DFT results

[r2SCAN meta-GGA] Na3OPS3 (Cmc21, orthorhombic): D_calc = 2.17 g cm⁻³, energy relative to competing phases = -11 meV per atom, atomisation energy per atom = 3.70 eV/atom
[r2SCAN meta-GGA] Al2Ca3Ge4O14 (P321, trigonal): ΔEf = -2.6 eV/atom
[r2SCAN+rVV10] As3In2K3 (Cmce, orthorhombic): ΔEf = -0.6 eV/atom
[HSE06 hybrid DFT] CdSn4Te5 (I4/m, tetragonal): computed electronic band gap = 0.0 eV
[a learned potential] Mg2PdPt4Zn3 (Pmmm, orthorhombic), pair: Mg Zn: lowest two-atom swap energy from a machine-learned potential (MLIP-relaxed cells, no DFT relaxation) = -0.05 eV, MLIP energy of the most stable alternative ordering relative to the crystal (smallest cells, or any cell if clearly below the crystal, relaxed with the MLIP but not DFT) = -9 meV per atom
[DD-r2SCANH with spin-orbit coupling] ClSeY (Pmmn, orthorhombic): DD-r²SCANH direct–fundamental gap difference Eg,dir − Eg = 0.09 eV
[a calculation of effective masses (r2SCAN on HSE06+D3's structure, without spin-orbit coupling)] ordered HfSe0.4S2.6 (P21/m, monoclinic): hole effective mass in the lightest direction = 0.40 mₑ, effective hole mass mh* along the direction of largest mass = 2.17 mₑ, energy separation between the highest and second-highest valence bands at the VBM k-point = 0.19 eV, minimum energy separation to the next conduction band for states near the CBM = 0.00 eV, minimum splitting between the top two valence bands near the VBM = 0.01 eV, absolute CBM offset between spin channels = 0.00 eV
[r2SCAN meta-GGA] Au3Cs (Cmcm, orthorhombic): magnetization M = 0.0 μB/atom
[r2SCAN meta-GGA] Ca3F16Li8Zn (P4/nmm, tetragonal): ΔEf = -3.4 eV/atom
[r2SCAN+rVV10] AsH2Rb (C2, monoclinic): ΔEf = -0.3 eV/atom
[r2SCAN+rVV10] NaZn2Cl5 (P21): D_calc = 2.72 g cm⁻³, energy relative to competing phases = 49 meV per atom, atomisation energy per atom = 2.94 eV/atom
[r2SCAN meta-GGA] BiLaS3 (P21/m, monoclinic): magnetization M = 0.0 μB/atom